First-principles data

Within DFT (PBEsol), monoclinic PdNi7 (P2/m, No. 10) (under biaxial strain of +3% in the (001) plane) is found to have a DOS within ~0.2 eV of E_F of 1.698 states/eV per atom, a spin polarization near E_F of -79.80 %, a largest single-site spin moment (m_max) of 0.686 μ_B, a strain-induced change in total energy of 24.09 meV atom⁻¹ and a half-trace of the in-plane stress tensor (compression negative) of 11.09 GPa.
tetragonal PbZnSTe (P4/mmm, No. 123) (P = 1.5 GPa) was studied in DFT (PBEsol), where its DOS within ~0.2 eV of E_F equals 0.325 states/eV per atom and its Fermi velocity averaged over the Fermi surface equals 5.909 10⁵ m/s.
Within r2SCAN meta-GGA, hexagonal Mn2AlAs3 (P-6m2, No. 187) is found to have a DOS within ~0.2 eV of E_F of 0.360 states/eV per atom, a spin polarization near E_F of 8.74 % and a largest single-site spin moment (m_max) of 3.499 μ_B.
hexagonal ordered W0.5Mo0.5OS (P-6m2, No. 187) (under biaxial strain of +2% in the (0001) plane) was studied in DFT-LDA, where its DOS within ~0.2 eV of E_F equals 0.136 states/eV per atom.
Within DFT-LDA, orthorhombic Ge3Si2C (Imm2, No. 44) (+1.5% [001] uniaxial strain) is found to have a DOS within ~0.2 eV of E_F of 0.070 states/eV per atom, a strain-induced change in total energy of 1.610 meV atom⁻¹ and a uniaxial stress (+ tensile, − compressive) of 1.991 GPa.
Within rev-vdW-DF2, hexagonal Al2PI (P-6m2, No. 187) is found to have a DOS within ~0.2 eV of E_F of 0.370 states/eV per atom.
Within r2SCAN meta-GGA, AuSn2Sb2 (C222) (-2.25% uniaxial strain along [100]) is found to have a DOS within ~0.2 eV of E_F of 0.436 states/eV per atom.
trigonal InAl3N3As (P3m1, No. 156) was studied in optB88-vdW (remark: doubtful: the k-mesh, or the interpolation on it, may be too coarse), where its DOS within ~0.2 eV of E_F equals 0.125 states/eV per atom.
Within DFT (PBE), orthorhombic HfNbTi2Si4 (Pmmm, No. 47) (P = 2 GPa) is found to have a DOS within ~0.2 eV of E_F of 0.571 states/eV per atom.
Within revPBE, Mg2NbGeO6 (R3) is found to have a DOS within ~0.2 eV of E_F of 0.466 states/eV per atom.
Within WC, L12 Fe3Pd (Pm-3m) is found to have a DOS within ~0.2 eV of E_F of 1.148 states/eV per atom, a Fermi velocity averaged over the Fermi surface of 3.057 10⁵ m/s, a spin polarization near E_F of -71.53 % and a largest single-site spin moment (m_max) of 2.752 μ_B.
Within DFT (PBEsol), tetragonal BaPbGe2O6 (P4/mmm, No. 123) (remark: doubtful) is found to have a DOS within ~0.2 eV of E_F of 0.032 states/eV per atom.